First-principles data

Task: estimate the r²SCAN+rVV10 result for a neutral missing Co atom in NbCo2Pt (P4/mmm) (relative to the pure elements, supercell of 32 atoms).
Answer: E_f 1.82 eV

Q: What does SG4 give for a (100) slab of Sr2Pd2Ga (Fdd2) (10.1 Å slab)?
A: The DOS near EF (about ±0.2 eV) is 0.705 states/eV per atom.

Q: What does HSE06 give for Y25Sb5Se18Cl2 (P1) (well-separated dopants) (remark: doubtful: it includes the strain energy of another functional's geometry)?
A: The defect–defect interaction energy (negative if attractive) is -0.256 eV.

Task: estimate the EAM (force field) result for CoPt4Cu5 (P-1) (remark: without LO-TO splitting).
Answer: ω_max(Γ) 255 cm^-1

Task: estimate the r²SCAN result for PbSnSSe (Cm).
Answer: cell volume per atom 27.8 A^3/atom

Q: What does rVV10 give for In2SiS3 (P-1)?
A: The formation energy is -0.62 eV per atom.

Q: What does LDA give for a (0001) slab of GeSi5 (R32) (H-terminated 12.7 Å slab)?
A: The valence band maximum below the vacuum level is 4.28 eV.

Task: estimate the r²SCAN result for a (11-20) slab of Ti2Co3Al2 (R3m) (4.1 Å slab) (remark: doubtful).
Answer: calculated band-gap energy 0.00 eV

Task: estimate the HSE06 result for Ti11SbAl4C8 (Pm) (closely spaced impurity pair) (remark: doubtful: it includes the strain energy of another functional's geometry).
Answer: defect–defect interaction energy (negative if attractive) 0.115 eV

Q: What does PBEsol give for a neutral Co-on-Ru antisite defect (next to 1 Co, 5 Ru and 8 Ti) in Ti3TaRu3Co (P4mm) (supercell of 32 atoms)?
A: The mean outward relaxation of the nearest neighbours around the defect is -0.009 Å and the largest host-atom relaxation distance is 0.019 Å.

Q: What does HSE06 give for a (100) slab of LaZnPO (P4/nmm) (8.0 Å slab)?
A: The calculated Eg^dir is 2.045 eV.
Experimentally, bulk LaZnPO (P4/nmm) has a band gap of 1.5 eV (approximate).

Task: estimate the MACE-MPA-0 (machine-learned potential) result for Lu substituting for In in InNbO4 (C2/m) (1 in 6).
Answer: substitution energy -5.56 eV

Q: What does PBEsol give for a (100) slab of Ta3NbV (C2/m) (6.6 Å slab)?
A: The work function Φ is 3.85 eV.

Task: estimate the rMS-RPBEl result for BaIrNiCu (R3m).
Answer: DOS near EF (about ±0.2 eV) 0.597 states/eV per atom and average vF 2.786 10⁵ m/s

Task: estimate the HSEsol result for a neutral Nb-on-Mo antisite in Nb2VMo (Fm-3m) (32-atom cell).
Answer: DOS near EF (about ±0.4 eV) 1.042 states/eV per atom

Q: What does r²SCAN give for Y4C2Te (P21/m)?
A: The a-axis length is 3.819 Å, the unit cell dimension b is 12.80 Å and the unit-cell edge length c is 6.482 Å.

Task: estimate the MACE-MPA-0+D3(BJ) (machine-learned potential) result for Ge substituting for Cd in rock-salt CdS (Fm-3m) (1 in 27).
Answer: substitution energy 0.56 eV

Q: What does r²SCAN give for a Cd-on-Mg substitution in MgSc2CSn (P2/m) (substituted fraction x = 1/6)?
A: The a-axis length is 4.385 Å, the unit cell dimension b is 4.553 Å, the unit-cell edge length c is 4.553 Å, the average nearest-neighbor distance at the 2-coordinate dopant site is 2.248 Å and the relative variation of the volume per atom is 0.543 %.

Task: estimate the v2-sregTM result for Ti2PtCu (P4/mmm).
Answer: DOS near EF (about ±0.4 eV) 1.122 states/eV per atom

Q: What does PBEsol+DMFT give for a Hf-on-Ga substitution in Heusler FeCo2Ga (25% Hf doping)?
A: The maximum PM-phase persistent d-shell moment is 2.624 Bohr magnetons and the instantaneous d-shell moment (maximum over sites) is 2.807 Bohr magnetons.

Task: estimate the TASK result for the (100) surface of ZrSbSe (Immm) (9.4 Å film).
Answer: DOS near EF (about ±0.2 eV) 0.132 states/eV per atom

Task: estimate the LDA result for CsCaHF2 (P4/mmm).
Answer: bulk modulus B0 49 GPa

Task: estimate the BEEF-vdW result for the (010) surface of CdZnO2 (Cmc21) (6.3 Å film) (remark: doubtful: it includes the strain energy of another functional's geometry).
Answer: surface energy 1.05 J/m2

Q: What does r²SCAN give for a (010) slab of CdSnAsSb (Cc) (9.0 Å slab)?
A: The surface energy is 0.48 J/m2.

Q: What does PBEsol give for Ca3MnCo2Ru3P6 (F222)?
A: The density ρ is 5.850 g/cm³, the mean nearest-neighbor separation is 2.409 Å, the a-axis length is 5.521 Å, the unit cell dimension b is 9.711 Å, the unit-cell edge length c is 16.56 Å and the mean bond length at the Mn site for 4-fold coordination is 2.235 Å.

Task: estimate the LDA result for a P-on-S substitution (6-fold site) in AgBi2S3F (P21/m) (substituted fraction x = 1/12).
Answer: substitution energy 1.43 eV

Q: What does optB86b-vdW give for a (110) slab of NbNiSn (F-43m) (10.5 Å slab)?
A: The DOS near EF (about ±0.2 eV) is 0.542 states/eV per atom.

Task: estimate the PBEsol result for a P-on-Pb substitution in tetragonal PbTiO3 (substituted fraction x = 1/8) (remark: doubtful).
Answer: net spin magnetization integrated over the cell 0.109 Bohr magnetons and maximum spin magnetic moment on a single atom 0.013 Bohr magnetons

Q: What does PBEsol give for a (100) slab of LaCuIn3 (I4mm) (4.5 Å slab)?
A: The work function Φ is 4.12 eV.

Task: estimate the PBEsol result for a Ge-on-Ga substitution in NaGaTe2 (I-42d) (substituted fraction x = 1/8) (remark: doubtful: the moment doesn't fit the electron count, so bands are partly filled on this k-mesh).
Answer: net spin magnetization integrated over the cell 0.750 Bohr magnetons and maximum spin magnetic moment on a single atom 0.082 Bohr magnetons

Q: What does optB88-vdW give for the (11-20) surface of BaAg2 (P6/mmm) (14.4 Å film) (remark: doubtful: it includes the strain energy of another functional's geometry)?
A: The surface energy is 0.72 J/m2.

Task: estimate the r²SCAN+SOC result for PdAu4Ag4 (I4/mmm).
Answer: DOS near EF (about ±0.2 eV) 0.243 states/eV per atom